Relaxed structures from a DFT study of these cases:
- an O vacancy with added N near the interface of amorphous SiO2 on amorphous InGaZnO4
- an O vacancy near the interface of amorphous SiO2 on amorphous InGaZnO4

They can include metastable forms and reference structures, such as a clean host or a free molecule. Learned potentials proposed many of the starting structures, and made any amorphous part.

A periodic cell (Ga20In20NO149Si35Zn20, charge -1), relaxed in r2SCAN:
245
Lattice="11 0 0 0 11 0 0 0 26.3236" pbc="T T T"
O 7.629 10.044 0.146
Si 9.318 10.118 0.087
O 9.782 0.597 0.373
O 6.744 1.947 0.427
O 1.578 7.497 0.518
Zn 8.871 2.195 0.603
O 4.667 3.805 0.58
Zn 0.477 5.789 0.576
Ga 6.296 0.208 0.732
O 2.2 2.517 0.701
O 2.222 10.514 0.803
O 9.577 6.006 0.9
In 5.478 5.851 0.969
O 6.775 7.471 1.158
O 9.983 9.091 1.154
Zn 3.024 3.902 1.96
In 8.799 7.522 2.017
Ga 0.835 8.633 1.988
In 1.921 1.021 2.192
O 9.081 3.245 2.197
O 1.103 4.71 2.176
O 6.042 10.813 2.489
O 4.337 5.437 2.694
Zn 4.615 9.396 2.736
O 2.716 8.469 2.845
Ga 10.725 3.631 2.881
N 10.819 7.421 3.076
O 0.75 10.289 3.123
O 6.025 2.874 3.186
O 0.496 2.04 3.36
O 3.173 2.558 3.439
O 3.521 10.944 3.381
Zn 7.882 2.521 3.482
Ga 5.57 4.539 3.811
Zn 3.641 6.999 3.761
O 8.101 8.566 3.751
O 7.037 5.647 3.949
Zn 0.775 5.964 3.87
Zn 7.41 10.31 3.857
In 5.046 1.234 4.015
Ga 2.237 9.842 4.149
O 8.561 0.853 4.229
O 5.113 8.229 4.287
O 10.368 4.5 4.539
In 10.647 0.613 4.652
In 9.974 8.182 4.822
O 2.396 6.127 4.947
Zn 6.842 7.432 4.886
Ga 2.55 2.22 5.154
O 6.178 10.923 5.292
O 1.743 0.579 5.416
In 8.426 4.963 5.406
O 4.772 4.601 5.47
O 7.299 3.175 5.609
O 2.61 9.019 5.72
O 10.538 9.873 5.807
O 4.251 1.906 5.923
O 8.602 6.968 5.946
Zn 5.043 9.334 5.964
O 0.189 7.02 6.196
O 10.104 1.86 6.321
O 1.875 3.551 6.299
Zn 10.872 3.654 6.335
Ga 3.149 4.986 6.284
In 7.92 1.236 6.351
Ga 1.894 7.526 6.532
Ga 5.645 3.519 6.746
O 6.204 7.949 6.952
O 9.454 4.767 7.338
In 1.978 10.496 7.253
O 3.02 6.385 7.459
Ga 9.977 6.646 7.55
O 8.128 10.53 7.539
Ga 4.508 0.972 7.648
O 6.136 1.836 7.618
O 4.248 10.15 7.56
O 6.588 4.917 7.693
Zn 10.008 9.859 7.669
O 4.013 3.906 7.916
Ga 7.507 8.828 7.898
O 2.754 1.256 8.234
O 1.607 8.635 8.22
Zn 10.367 1.671 8.338
Ga 2.402 3.035 8.442
Zn 5.648 6.6 8.353
O 9.204 8.154 8.357
O 0.317 0.006 8.486
O 8.496 2.216 8.469
Ga 7.973 4.024 8.605
O 0.569 3.253 8.761
O 0.337 6.183 8.841
Ga 6.845 1.44 9.399
In 2.282 6.952 9.413
O 4.356 7.612 9.498
O 6.82 9.054 9.614
O 5.05 0.697 9.688
Ga 10.773 4.669 9.669
In 4.748 9.601 9.711
Zn 4.851 4.099 9.834
O 6.63 3.276 9.933
O 8.939 4.874 9.962
Zn 0.935 9.63 9.971
O 3.138 3.036 10.251
O 6.27 6.07 10.447
O 3.469 5.556 10.595
O 2.852 10.105 10.742
O 7.686 0.673 10.862
In 3.154 1.115 10.942
In 8.37 9.588 10.87
O 10.319 10.289 10.861
O 1.393 7.996 11.111
Ga 7.919 5.83 11.231
O 0.535 4.952 11.339
Ga 4.772 6.721 11.32
O 9.771 2.5 11.418
Zn 2.366 4.254 11.535
O 8.965 7.281 11.666
Ga 10.575 0.873 11.798
In 7.737 2.661 11.788
O 1.274 1.573 11.946
O 4.753 8.477 12.052
In 0.139 6.89 12.347
O 5.717 2.498 12.358
Zn 10.568 3.818 12.612
O 7.614 4.63 12.604
In 2.693 8.923 12.718
O 7.571 9.454 12.801
O 3.606 1.096 13.037
O 4.567 5.702 13.087
O 9.93 0.049 13.397
O 2.183 6.851 13.404
Si 5.106 1.519 13.532
O 2.453 4.15 13.468
Zn 8.512 7.89 13.544
Ga 5.757 9.184 13.514
O 5.93 0.116 13.647
Zn 7.91 0.206 13.628
O 10.232 5.486 13.645
O 10.405 8.381 13.695
O 1.371 10.156 13.763
In 5.954 4.2 13.895
Si 3.113 5.607 13.899
In 1.896 2.003 13.964
O 8.212 2.087 13.996
O 10.856 2.673 14.145
Si 10.832 9.88 14.135
O 6.65 7.749 14.402
O 4.079 9.205 14.505
O 5.09 2.51 14.784
Si 9.456 2.531 14.963
Si 9.753 5.435 15.185
O 8.654 6.632 15.417
O 9.077 4.01 15.528
O 6.351 5.287 15.536
O 3.417 5.635 15.492
Si 7.001 6.717 15.62
O 10.364 10.022 15.699
O 2.115 2.007 15.946
O 0.035 5.66 16.129
Si 4.054 9.683 16.068
O 9.707 1.54 16.212
O 5.375 10.591 16.268
O 2.738 10.504 16.497
O 7.894 10.743 16.481
Si 9.496 10.998 16.646
Si 3.591 5.109 17.016
O 6.653 7.392 17.045
Si 2.471 0.996 17.118
O 4.399 3.735 17.072
O 4.221 8.451 17.089
Si 6.508 0.178 17.233
O 6.318 1.78 17.383
O 2.093 4.939 17.636
Si 0.577 5.5 17.629
Si 4.965 2.513 17.931
Si 5.26 7.495 17.871
O 3.79 1.403 17.99
O 4.45 6.108 17.97
O 1.268 0.939 18.197
O 9.93 10.757 18.176
O 0.559 6.995 18.264
O 10.591 4.542 18.493
O 6.451 10.536 18.72
Si 10.928 0.707 19.036
O 10.086 2.067 19.291
O 5.733 8.076 19.317
O 5.354 3.058 19.416
O 2.596 8.112 19.578
Si 1.153 7.383 19.702
Si 10.346 3.577 19.768
Si 5.86 9.605 19.892
O 4.332 9.963 20.314
O 0.298 0.028 20.445
O 3.122 3.987 20.425
O 1.355 6.028 20.545
O 0.164 8.396 20.483
O 0.658 3.527 20.699
Si 4.705 3.828 20.662
O 9.108 4.109 20.691
O 5.265 5.341 20.836
Si 3.331 8.816 20.847
Si 1.79 4.582 21.093
O 6.717 9.78 21.238
Si 0.614 9.72 21.322
O 4.056 7.644 21.714
O 2.183 9.564 21.702
O 4.963 2.997 22.024
Si 5.035 6.398 22.041
Si 8.826 3.965 22.281
O 6.509 6.959 22.339
O 7.536 3.039 22.539
O 1.961 4.758 22.682
O 10.837 9.822 22.709
O 8.912 8.049 22.814
Si 6.764 10.36 22.772
O 6.076 0.825 22.878
Si 6.107 2.425 23.008
O 10.165 3.416 22.991
O 8.551 5.419 23.01
O 8.35 10.622 23.046
Si 7.854 6.9 23.191
O 4.42 5.565 23.313
Si 9.436 9.486 23.394
O 6.143 9.331 23.823
Si 2.963 5.087 23.898
O 5.774 2.882 24.527
Si 10.609 3.447 24.561
O 2.442 6.383 24.727
O 0.777 2.353 24.786
O 3.003 3.717 24.772
O 7.559 6.935 24.788
O 9.676 9.437 24.975
O 3.044 0.954 25.064
O 10.974 4.935 25.118
O 2.878 9.111 25.078
O 9.173 3.19 25.316
Si 2.284 2.381 25.408
In 8.721 5.29 25.569
Si 2.797 7.61 25.738
In 6.249 8.485 25.677
Si 3.218 10.519 25.867
Si 5.959 3.25 26.096
O 4.351 7.329 26.242
O 6.896 4.582 26.279
O 4.826 10.346 26.303

A periodic cell (Ga20In20NO149Si35Zn20, net moment 1 μB), relaxed in r2SCAN:
245
Lattice="11 0 0 0 11 0 0 0 26.3236" pbc="T T T"
O 6.869 4.573 0.026
O 4.735 10.309 0.041
Si 9.3 10.103 0.089
O 7.605 9.968 0.153
O 9.735 0.58 0.405
O 6.708 1.902 0.4
O 1.568 7.495 0.454
Zn 8.819 2.17 0.624
O 4.632 3.76 0.56
Ga 6.269 0.163 0.723
O 2.201 2.484 0.744
Zn 0.446 5.839 0.652
O 2.079 10.404 0.792
In 5.348 5.81 0.91
O 9.53 6.12 1.082
O 6.525 7.532 1.151
O 9.963 9.075 1.181
In 8.495 7.686 1.841
Ga 1.006 8.78 1.831
Zn 3.001 3.876 1.996
In 1.923 1.003 2.214
O 9.036 3.264 2.19
O 1.069 4.693 2.174
O 6.085 10.781 2.487
O 4.306 5.408 2.686
Zn 4.681 9.365 2.724
O 2.805 8.475 2.808
Ga 10.691 3.6 2.871
N 0.18 7.495 3.096
O 0.793 10.271 3.126
O 6.007 2.848 3.164
O 0.44 2 3.311
O 3.548 10.939 3.321
O 3.139 2.543 3.463
Zn 7.868 2.507 3.498
O 8.138 8.551 3.679
Ga 5.57 4.519 3.789
Zn 3.682 6.999 3.775
O 7.03 5.631 3.923
Zn 0.854 5.869 3.907
Zn 7.436 10.308 3.881
In 5.057 1.212 4.022
Ga 2.291 9.84 4.146
O 8.575 0.846 4.236
O 5.16 8.214 4.297
O 10.394 4.51 4.516
In 10.662 0.599 4.659
In 9.984 8.137 4.745
Zn 6.852 7.398 4.907
O 2.455 6.109 4.953
Ga 2.576 2.205 5.196
O 6.189 10.893 5.288
O 1.769 0.552 5.401
In 8.429 4.943 5.382
O 4.792 4.571 5.458
O 7.319 3.152 5.576
O 2.654 8.996 5.702
O 10.523 9.825 5.736
O 4.276 1.879 5.927
O 8.616 6.961 5.853
Zn 5.07 9.314 5.99
O 0.213 6.997 6.127
O 10.136 1.852 6.316
O 1.89 3.553 6.303
Ga 3.192 4.972 6.311
In 7.954 1.237 6.367
Zn 10.89 3.65 6.351
Ga 1.913 7.516 6.528
Ga 5.67 3.509 6.744
O 6.242 7.936 6.965
O 9.469 4.773 7.296
In 2.03 10.48 7.258
O 3.046 6.388 7.459
Ga 10.028 6.625 7.521
O 8.176 10.515 7.515
O 6.164 1.831 7.612
Zn 10.052 9.818 7.619
O 4.267 10.141 7.574
Ga 4.534 0.964 7.677
O 6.621 4.912 7.663
O 4.032 3.899 7.908
Ga 7.538 8.829 7.91
O 2.768 1.259 8.215
O 1.599 8.614 8.183
Zn 10.386 1.648 8.348
O 9.236 8.12 8.298
Zn 5.687 6.602 8.382
O 0.337 10.98 8.446
O 8.519 2.221 8.458
Ga 2.413 3.033 8.451
Ga 7.988 4.028 8.605
O 0.575 3.242 8.756
O 0.382 6.149 8.794
Ga 6.861 1.455 9.407
In 2.303 6.958 9.412
O 4.37 7.624 9.501
O 6.858 9.068 9.621
O 5.065 0.705 9.683
Ga 10.793 4.665 9.671
Zn 4.864 4.1 9.849
In 4.78 9.604 9.753
O 6.648 3.29 9.925
O 8.959 4.906 9.933
Zn 0.94 9.642 9.971
O 3.149 3.038 10.247
O 6.283 6.084 10.431
O 3.491 5.556 10.588
O 2.859 10.117 10.734
O 10.33 10.332 10.839
O 7.696 0.69 10.863
In 8.386 9.615 10.906
In 3.156 1.124 10.961
O 1.397 8.006 11.091
Ga 7.935 5.844 11.22
O 0.55 4.97 11.333
Ga 4.785 6.728 11.325
O 9.779 2.529 11.41
Zn 2.379 4.263 11.536
O 8.971 7.3 11.66
Ga 10.583 0.903 11.803
In 7.746 2.665 11.808
O 1.282 1.603 11.949
O 4.768 8.499 12.042
O 5.716 2.51 12.346
In 0.149 6.906 12.346
Zn 10.58 3.838 12.616
O 7.618 4.646 12.589
In 2.701 8.937 12.724
O 7.584 9.468 12.827
O 3.61 1.107 13.045
O 4.577 5.721 13.082
O 9.931 0.064 13.385
O 2.194 6.868 13.389
Si 5.113 1.534 13.529
O 2.462 4.168 13.466
Ga 5.761 9.197 13.526
O 5.935 0.131 13.644
O 10.239 5.503 13.642
Zn 8.518 7.891 13.553
Zn 7.915 0.212 13.681
O 10.414 8.398 13.68
O 1.374 10.176 13.751
In 5.964 4.218 13.897
Si 3.121 5.626 13.898
In 1.903 2.022 13.976
O 8.217 2.102 13.998
O 10.86 2.684 14.143
Si 10.836 9.897 14.126
O 6.642 7.752 14.398
O 4.078 9.216 14.507
O 5.102 2.528 14.778
Si 9.463 2.547 14.967
Si 9.757 5.453 15.184
O 8.655 6.651 15.406
O 9.083 4.027 15.525
O 6.359 5.296 15.54
O 3.42 5.656 15.489
Si 7 6.73 15.621
O 10.357 10.033 15.685
O 2.121 2.028 15.954
O 0.035 5.681 16.131
Si 4.051 9.696 16.073
O 9.71 1.549 16.211
O 5.375 10.602 16.263
O 2.739 10.524 16.501
O 7.891 10.756 16.477
Si 9.496 0.006 16.642
Si 3.591 5.122 17.013
O 6.65 7.408 17.044
Si 2.473 1.015 17.127
O 4.399 3.747 17.058
O 4.218 8.467 17.097
Si 6.504 0.189 17.235
O 6.317 1.79 17.381
O 2.093 4.948 17.631
Si 0.574 5.5 17.63
Si 4.969 2.532 17.927
Si 5.258 7.505 17.873
O 3.791 1.424 18.001
O 4.451 6.116 17.97
O 1.263 0.961 18.2
O 9.935 10.752 18.167
O 0.548 6.984 18.289
O 10.59 4.527 18.481
O 6.436 10.544 18.721
Si 10.922 0.709 19.032
O 10.057 2.055 19.29
O 5.731 8.081 19.324
O 5.372 3.097 19.401
O 2.586 8.083 19.611
Si 1.135 7.367 19.729
Si 10.348 3.563 19.756
Si 5.849 9.61 19.893
O 4.32 9.954 20.33
O 0.297 0.026 20.439
O 3.148 4.046 20.407
O 0.148 8.39 20.501
Si 4.728 3.865 20.65
O 1.312 6.013 20.587
O 0.682 3.479 20.656
O 9.145 4.121 20.712
O 5.308 5.369 20.862
Si 3.319 8.809 20.868
Si 1.784 4.556 21.073
O 6.713 9.792 21.241
Si 0.601 9.721 21.322
O 4.048 7.646 21.749
O 2.167 9.56 21.719
O 4.975 3.023 22.009
Si 5.024 6.399 22.077
Si 8.838 3.978 22.295
O 7.559 3.031 22.533
O 6.469 6.97 22.477
O 1.93 4.65 22.672
O 10.806 9.839 22.702
Si 6.732 10.378 22.769
O 6.065 0.849 22.874
O 8.892 8.044 22.861
Si 6.116 2.448 22.991
O 10.172 3.452 23.041
O 8.534 5.417 23.034
O 8.31 10.607 23.107
O 4.374 5.535 23.316
Si 7.856 6.883 23.257
Si 9.424 9.486 23.41
O 6.042 9.383 23.815
Si 2.918 5.041 23.87
O 5.786 2.921 24.512
Si 10.554 3.471 24.621
O 2.33 6.356 24.632
O 2.961 3.704 24.803
O 0.719 2.384 24.876
O 7.591 6.942 24.872
O 2.834 9.093 25.026
O 9.708 9.441 24.991
O 2.959 0.919 25.116
O 10.876 4.962 25.238
Si 2.242 2.374 25.447
O 9.112 3.201 25.356
Si 2.74 7.569 25.624
In 6.126 8.47 25.603
In 8.71 5.294 25.719
Si 3.135 10.468 25.873
Si 5.946 3.229 26.092
O 4.292 7.25 26.087

A periodic cell (Ga20In20NO149Si35Zn20, charge +1), relaxed in r2SCAN:
245
Lattice="11 0 0 0 11 0 0 0 26.3236" pbc="T T T"
O 6.816 4.572 0.048
O 7.506 9.939 0.114
Si 9.179 10.095 0.062
O 4.655 10.307 0.071
O 6.664 1.891 0.406
O 1.45 7.544 0.392
O 9.618 0.545 0.463
O 4.583 3.73 0.548
Zn 0.411 5.842 0.605
Ga 6.205 0.158 0.717
Zn 8.787 2.184 0.665
O 2.159 2.455 0.8
O 1.967 10.354 0.771
In 5.258 5.797 0.889
O 9.49 6.118 1.081
O 6.393 7.555 1.182
O 9.839 9.033 1.152
Ga 0.714 8.923 1.577
In 8.354 7.594 1.854
Zn 3.041 3.819 2.007
O 9.045 3.28 2.227
O 1.076 4.789 2.184
In 1.964 0.959 2.303
O 6.112 10.736 2.493
O 3.237 8.219 2.642
O 4.38 5.29 2.714
Zn 4.813 9.294 2.704
Ga 10.713 3.643 2.879
O 0.77 10.334 3.065
O 6.029 2.734 3.198
O 0.468 2.056 3.323
N 0.695 7.873 3.257
O 3.482 10.74 3.333
Zn 7.894 2.438 3.504
O 3.189 2.462 3.472
O 8.254 8.53 3.676
Ga 5.673 4.427 3.799
Ga 2.175 9.276 3.833
O 7.09 5.615 3.922
Zn 0.947 5.967 3.853
Zn 3.93 6.867 3.854
Zn 7.493 10.28 3.899
In 4.997 1.095 4.026
O 8.624 0.812 4.261
O 5.312 8.181 4.358
O 10.476 4.61 4.496
In 10.724 0.63 4.683
In 10.104 8.122 4.729
O 2.536 6.133 4.946
Zn 6.957 7.379 4.996
Ga 2.614 2.251 5.235
O 6.221 10.859 5.281
In 8.502 4.923 5.371
O 1.698 0.721 5.505
O 4.844 4.569 5.452
O 7.355 3.162 5.573
O 2.653 9.013 5.588
O 10.544 9.831 5.735
O 8.708 6.957 5.826
O 4.313 1.872 5.94
Zn 5.087 9.306 5.993
O 0.283 6.986 6.133
O 10.125 1.919 6.313
O 1.941 3.619 6.327
Zn 10.954 3.688 6.349
Ga 3.26 5.001 6.334
In 7.978 1.242 6.37
Ga 1.982 7.551 6.503
Ga 5.713 3.509 6.75
O 6.3 7.931 6.986
In 2.066 10.508 7.162
O 9.515 4.784 7.297
O 3.132 6.445 7.444
Ga 10.086 6.628 7.521
O 8.211 10.53 7.534
O 6.204 1.831 7.617
Zn 10.086 9.821 7.607
O 4.283 10.141 7.553
Ga 4.569 0.962 7.69
O 6.659 4.915 7.67
O 4.076 3.923 7.912
Ga 7.579 8.844 7.936
O 1.652 8.653 8.148
O 2.81 1.26 8.262
Zn 10.426 1.667 8.317
O 9.282 8.124 8.285
Zn 5.708 6.602 8.389
O 0.369 10.992 8.415
O 8.558 2.226 8.482
Ga 2.456 3.045 8.453
Ga 8.025 4.034 8.61
O 0.614 3.249 8.764
O 0.433 6.152 8.792
Ga 6.91 1.453 9.416
In 2.333 6.988 9.395
O 4.401 7.641 9.503
O 6.896 9.073 9.641
O 5.118 0.698 9.682
Ga 10.822 4.673 9.673
In 4.81 9.612 9.766
O 6.686 3.288 9.932
Zn 4.908 4.126 9.858
O 8.985 4.941 9.926
Zn 0.978 9.67 9.925
O 3.198 3.066 10.251
O 6.277 6.066 10.433
O 3.49 5.587 10.582
O 2.876 10.129 10.725
O 10.36 10.356 10.79
O 7.739 0.694 10.898
In 3.16 1.14 10.922
In 8.432 9.588 10.932
O 1.395 8.042 11.065
Ga 7.943 5.865 11.21
O 0.565 4.99 11.336
Ga 4.787 6.742 11.333
O 9.802 2.567 11.394
Zn 2.398 4.281 11.529
O 8.963 7.335 11.654
Ga 10.595 0.929 11.765
In 7.774 2.7 11.812
O 1.294 1.624 11.921
O 4.776 8.515 12.041
O 5.738 2.526 12.347
In 0.168 6.926 12.337
Zn 10.611 3.86 12.624
O 7.626 4.678 12.589
In 2.701 8.97 12.718
O 7.59 9.471 12.845
O 3.619 1.114 13.013
O 4.571 5.731 13.08
O 9.92 0.073 13.327
O 2.196 6.889 13.37
Si 5.114 1.538 13.512
O 2.451 4.182 13.458
Ga 5.752 9.204 13.539
O 5.939 0.139 13.638
Zn 7.915 0.231 13.64
O 10.243 5.529 13.634
Zn 8.521 7.891 13.577
O 10.418 8.42 13.654
O 1.363 10.216 13.736
In 5.967 4.243 13.886
Si 3.111 5.638 13.894
In 1.904 2.014 13.958
O 8.214 2.11 13.981
O 10.856 2.683 14.132
Si 10.824 9.923 14.101
O 6.625 7.753 14.394
O 4.06 9.237 14.5
O 5.096 2.547 14.752
Si 9.457 2.558 14.957
Si 9.751 5.468 15.175
O 8.642 6.667 15.386
O 9.069 4.041 15.495
O 6.356 5.299 15.541
O 3.403 5.668 15.483
Si 6.986 6.739 15.625
O 10.314 10.059 15.647
O 2.126 2.029 15.933
O 0.015 5.686 16.136
Si 4.026 9.706 16.076
O 9.686 1.563 16.202
O 5.347 10.617 16.256
O 2.71 10.526 16.507
O 7.862 10.77 16.482
Si 9.466 0.018 16.633
O 4.378 3.749 17.042
Si 3.567 5.123 17.008
O 6.631 7.413 17.045
Si 2.449 1.024 17.124
O 4.199 8.468 17.086
Si 6.473 0.198 17.239
O 6.287 1.799 17.382
O 2.069 4.943 17.624
Si 0.549 5.493 17.638
Si 4.94 2.542 17.93
Si 5.233 7.506 17.871
O 3.763 1.433 18.003
O 4.428 6.117 17.964
O 9.922 10.752 18.148
O 1.226 0.997 18.181
O 0.521 6.973 18.301
O 10.562 4.516 18.482
O 6.389 10.548 18.722
Si 10.894 0.717 19.022
O 10.009 2.05 19.292
O 5.697 8.082 19.323
O 5.338 3.114 19.402
O 2.552 8.065 19.633
Si 1.098 7.354 19.746
Si 10.308 3.558 19.761
Si 5.804 9.61 19.893
O 4.276 9.947 20.338
O 0.28 0.023 20.42
O 3.103 4.04 20.4
O 0.108 8.383 20.506
O 1.264 6.002 20.611
O 0.64 3.461 20.661
Si 4.681 3.87 20.651
O 9.116 4.129 20.727
O 5.25 5.376 20.878
Si 3.277 8.805 20.886
Si 1.739 4.539 21.078
O 6.669 9.788 21.242
Si 0.559 9.721 21.315
O 2.12 9.556 21.732
O 4.006 7.651 21.78
O 4.927 3.027 22.011
Si 4.968 6.394 22.101
Si 8.798 3.973 22.306
O 7.514 3.031 22.529
O 6.417 6.951 22.512
O 1.887 4.608 22.68
O 10.742 9.851 22.684
Si 6.667 10.376 22.767
O 6.011 0.851 22.87
O 8.843 8.033 22.88
Si 6.071 2.449 22.985
O 10.123 3.429 23.061
O 8.493 5.404 23.078
O 8.241 10.597 23.126
O 4.314 5.527 23.34
Si 7.807 6.874 23.282
Si 9.37 9.486 23.4
O 5.953 9.389 23.807
Si 2.857 5.02 23.882
O 5.752 2.922 24.511
Si 10.498 3.447 24.639
O 2.245 6.336 24.631
O 2.886 3.698 24.843
O 0.655 2.364 24.938
O 7.537 6.947 24.901
O 2.791 9.088 25
O 9.669 9.458 24.985
O 2.892 0.91 25.152
O 10.818 4.946 25.244
O 9.055 3.185 25.378
Si 2.183 2.365 25.496
Si 2.663 7.566 25.596
In 6.023 8.455 25.58
In 8.657 5.281 25.712
Si 3.065 10.448 25.875
O 4.215 7.221 26.049
Si 5.908 3.217 26.089

A periodic cell (Ga20In20NO149Si35Zn20, charge +2, net moment 1 μB), relaxed in r2SCAN:
245
Lattice="11 0 0 0 11 0 0 0 26.3236" pbc="T T T"
O 6.872 4.556 0.009
Si 9.373 10.117 0.091
O 4.746 10.292 0.107
O 7.677 9.915 0.202
O 6.74 1.873 0.391
O 1.589 7.496 0.427
O 9.776 0.58 0.504
Zn 8.834 2.167 0.622
O 4.655 3.71 0.583
Zn 0.431 5.865 0.637
Ga 6.323 0.132 0.733
O 2.144 2.545 0.786
O 2.073 10.411 0.798
In 5.342 5.782 0.872
O 9.516 6.143 1.077
O 10.061 9.047 1.144
O 6.463 7.548 1.161
In 8.455 7.745 1.725
Ga 1.083 8.861 1.709
Zn 3.027 3.88 2.008
In 1.915 1.024 2.23
O 9.028 3.261 2.203
O 1.016 4.796 2.272
O 6.114 10.763 2.503
O 4.305 5.391 2.669
Zn 4.694 9.354 2.672
O 2.808 8.463 2.786
Ga 10.671 3.598 2.891
N 0.25 7.532 3.059
O 0.785 10.227 3.132
O 6.011 2.812 3.178
O 0.437 2.003 3.341
O 3.543 10.928 3.299
O 3.14 2.542 3.475
Zn 7.869 2.451 3.481
O 8.217 8.535 3.63
Zn 3.706 6.989 3.742
Ga 5.559 4.486 3.778
O 7.014 5.596 3.931
Zn 7.444 10.275 3.897
In 5.059 1.179 4.027
Zn 0.804 5.801 4.072
Ga 2.301 9.817 4.135
O 8.583 0.813 4.254
O 5.178 8.215 4.269
O 10.367 4.485 4.556
In 10.662 0.585 4.687
In 9.948 8.114 4.8
O 2.464 6.138 4.947
Zn 6.841 7.37 4.862
Ga 2.585 2.206 5.205
O 6.189 10.87 5.304
O 1.778 0.553 5.408
In 8.39 4.905 5.394
O 4.781 4.553 5.45
O 7.291 3.113 5.609
O 2.695 8.988 5.694
O 10.628 9.77 5.733
O 8.579 6.937 5.837
O 4.288 1.868 5.948
Zn 5.058 9.293 5.995
O 0.212 6.924 6.093
O 10.1 1.823 6.347
O 1.881 3.555 6.302
Ga 3.198 4.972 6.314
In 7.919 1.205 6.386
Zn 10.869 3.609 6.416
Ga 1.914 7.514 6.511
Ga 5.653 3.474 6.738
O 6.234 7.926 6.963
O 9.424 4.745 7.302
In 2.057 10.467 7.254
O 8.254 10.45 7.421
O 3.05 6.391 7.451
Ga 10.04 6.567 7.542
Zn 10.108 9.758 7.622
O 4.27 10.142 7.599
Ga 4.546 0.959 7.7
O 6.167 1.819 7.683
O 6.58 4.869 7.705
O 4.01 3.888 7.895
Ga 7.552 8.814 7.882
O 1.553 8.585 8.142
O 2.784 1.25 8.274
O 9.241 8.072 8.282
Zn 10.355 1.598 8.36
Ga 2.386 3.036 8.433
Zn 5.667 6.615 8.367
O 0.366 10.967 8.432
O 8.498 2.191 8.556
Ga 7.972 4.011 8.622
O 0.542 3.213 8.729
O 0.385 6.079 8.787
In 2.281 6.946 9.399
Ga 6.85 1.466 9.527
O 4.341 7.653 9.49
O 6.873 9.157 9.581
Ga 10.786 4.609 9.719
O 5.076 0.704 9.761
Zn 4.839 4.129 9.787
In 4.786 9.612 9.785
O 8.945 4.912 9.938
O 6.612 3.301 10.018
Zn 0.92 9.633 9.961
O 3.118 3.061 10.236
O 6.301 6.179 10.389
O 3.528 5.563 10.55
O 2.828 10.1 10.729
O 10.259 10.344 10.726
In 3.073 1.12 10.842
In 8.384 9.525 10.925
O 7.71 0.766 11.05
O 1.378 8.012 11.072
Ga 7.943 5.93 11.167
O 0.602 4.988 11.323
Ga 4.781 6.778 11.285
O 9.859 2.642 11.396
Zn 2.461 4.289 11.568
O 8.979 7.368 11.641
Ga 10.484 0.92 11.674
In 7.844 2.825 11.837
O 1.227 1.487 11.885
O 4.77 8.542 12.033
In 0.167 6.901 12.346
O 5.733 2.635 12.507
O 7.592 4.783 12.573
Zn 10.858 3.811 12.704
In 2.693 8.974 12.714
O 7.543 9.442 12.832
O 3.597 1.096 12.942
O 4.539 5.822 13.062
O 9.904 0.071 13.287
Zn 7.882 0.281 13.436
O 2.172 6.978 13.427
Si 5.054 1.488 13.493
O 2.398 4.283 13.458
O 10.271 5.495 13.626
Zn 8.518 7.898 13.59
O 10.428 8.427 13.637
Ga 5.742 9.181 13.561
O 5.912 0.145 13.653
In 5.952 4.426 13.842
O 1.338 10.271 13.799
O 8.22 2.137 13.932
Si 3.077 5.699 13.904
In 1.728 1.512 13.952
Si 10.769 9.93 14.1
O 10.886 2.596 14.185
O 6.618 7.757 14.454
O 4.039 9.253 14.506
O 5.089 2.622 14.675
Si 9.442 2.54 14.951
Si 9.782 5.456 15.169
O 8.671 6.661 15.364
O 9.093 4.033 15.48
O 3.46 5.697 15.478
O 6.391 5.29 15.571
O 10.271 10.063 15.637
Si 7.025 6.736 15.666
O 2.393 1.88 15.792
O 0.04 5.681 16.131
Si 4.033 9.653 16.107
O 9.604 1.546 16.203
O 5.322 10.613 16.274
O 7.838 10.707 16.543
O 2.715 10.425 16.619
Si 9.427 0.003 16.651
O 4.4 3.709 16.979
Si 3.605 5.108 16.991
Si 2.506 0.98 17.111
O 6.707 7.36 17.112
O 4.272 8.386 17.057
Si 6.456 0.174 17.267
O 6.278 1.783 17.359
O 2.105 4.916 17.591
Si 0.589 5.483 17.63
Si 4.95 2.539 17.937
Si 5.286 7.456 17.905
O 1.192 1.098 18.036
O 3.769 1.431 18.039
O 4.483 6.059 17.978
O 9.95 10.755 18.147
O 0.582 6.962 18.29
O 10.607 4.506 18.475
O 6.361 10.556 18.756
Si 10.94 0.739 18.978
O 10.045 2.048 19.309
O 5.712 8.071 19.348
O 5.362 3.153 19.379
Si 1.124 7.355 19.747
O 2.593 8.041 19.654
Si 10.358 3.558 19.765
Si 5.815 9.599 19.929
O 0.45 0.031 20.326
O 3.157 4.119 20.387
O 4.292 9.935 20.379
O 0.132 8.408 20.47
Si 4.73 3.91 20.645
O 1.252 6.012 20.633
O 0.702 3.461 20.651
O 9.165 4.137 20.725
O 5.343 5.397 20.885
Si 3.303 8.781 20.918
Si 1.779 4.559 21.078
Si 0.604 9.742 21.274
O 6.699 9.772 21.266
O 4.053 7.64 21.806
O 2.137 9.514 21.764
O 4.969 3.05 21.994
Si 5.046 6.405 22.113
Si 8.847 3.994 22.304
O 7.554 3.066 22.545
O 6.483 6.99 22.533
O 10.738 9.953 22.599
O 1.954 4.607 22.678
O 6.042 0.87 22.829
Si 6.696 10.394 22.779
O 8.914 8.074 22.899
Si 6.108 2.465 22.973
O 10.181 3.458 23.05
O 8.561 5.433 23.07
O 8.259 10.622 23.164
O 4.398 5.524 23.344
Si 7.886 6.904 23.284
Si 9.425 9.543 23.396
O 5.973 9.438 23.847
Si 2.926 5.048 23.867
O 5.775 2.898 24.51
Si 10.573 3.461 24.623
O 2.315 6.388 24.574
O 0.74 2.375 24.88
O 2.957 3.75 24.86
O 7.622 6.966 24.906
O 2.855 9.118 25.037
O 9.794 9.536 24.968
O 3.001 0.96 25.201
O 10.893 4.948 25.262
O 9.131 3.187 25.362
Si 2.248 2.411 25.482
Si 2.749 7.572 25.58
In 6.108 8.451 25.578
In 8.718 5.276 25.706
Si 3.166 10.482 25.892
O 4.292 7.222 26.047
Si 5.959 3.196 26.084
